Simulation summary

* MoSnSe4 [P2/m]: DFT-r2SCAN density of states within about 0.2 eV of the Fermi level 0.496 states/eV per atom
* RuSrBaO4 [I4mm], -1.5% equibiaxial strain in (001): LAK density of states within about 0.2 eV of the Fermi level 0.473 states/eV per atom